First-principles data

crystal, case, functional, remark, result
hydroxylated (101) face of α-cristobalite (SiO₂) bearing 4.9 Q³ silanols per nm², "etch step (*O)3SiBr + H2O(g) → (*O)2SiBr(OH) + *OH (H2O breaking the Si-O back bond), 1.63 nm² surface cell", r2SCAN+rVV10, -, "vacuum-referenced highest occupied eigenvalue of the slab prior to the step -7.97 eV; E_LUMO (slab, before reaction, vs. vacuum) -1.59 eV; dipole change Δμ per cell along the outward surface normal (adsorbed-product state minus starting surface) 0.31 e Å"
initially clean Si(100)-p(2×2) with buckled dimers after adsorption of 0.8 HBr molecules per nm², 1.18 nm² surface cell, HSE06//r2SCAN+rVV10, r2SCAN+rVV10 missed its lab check on level shifts, E_VBM − E_vac of the slab -5.61 eV; E_CBM − E_vac of the slab -4.70 eV
a-Si₃N₄ with an areal density of 4.3 per nm² for NH₂ and 4.3 per nm² for NH, "inhibitor layer of butanethiol (bound by BuSH + NH2* → C4H9S* + NH3), surface cell area 1.16 nm², 0.9 molecules nm⁻²", r2SCAN+rVV10, one patch of a glass that a learned potential made; the slab has a lower form; this layer may not form, highest occupied state of the slab referenced to the vacuum level -4.83 eV; conduction-band edge of the slab with respect to the vacuum level -0.84 eV
hydrogen-passivated Si₀.₅Ge₀.₅(100)-2×1 surface with a single H bonded to every dimer atom, "etch step (*Ge)(*Si)Si(OH)2 + H2O(g) → (*Si)Si(OH)3 + *GeH (H2O breaking the Si-Ge back bond; once the site has reacted with 1 H2O), at the Si that starts bonded to O at 1.64, O at 1.65, Si at 2.36 and Ge at 2.40 Å, whose 2.40 Å bond breaks, 1.22 nm² cell", r2SCAN+rVV10, "its k-points omit Γ, so the gap may be too wide; one random arrangement of the alloy", "vacuum-referenced highest occupied eigenvalue of the slab prior to the step -4.97 eV; E_LUMO (slab, before reaction, vs. vacuum) -3.26 eV"
aminated (001) facet of monoclinic HfO₂ with bridge sites occupied by NH₂ at 3.8 groups/nm² and OH at 3.8 groups/nm², "inhibitor layer of butanethiol (bound by BuSH + NH2* → C4H9S* + NH3), surface cell area 1.06 nm², 0.9 molecules nm⁻²", r2SCAN+rVV10, the slab has a lower form, highest occupied state of the slab referenced to the vacuum level -5.74 eV; conduction-band edge of the slab with respect to the vacuum level -2.08 eV
initially clean Ge(100)-p(2×2) with buckled dimers after adsorption of 3.1 HCl molecules per nm², 1.28 nm² surface cell, r2SCAN+rVV10, this method missed its lab check on level shifts, E_VBM − E_vac of the slab -5.94 eV; E_CBM − E_vac of the slab -4.54 eV